We ran HSE06 on Al₃PAs₂ (P6₃mc, #186) (-1% [11̄00] uniaxial strain) and found that its theoretical min. direct gap is 2.670 eV.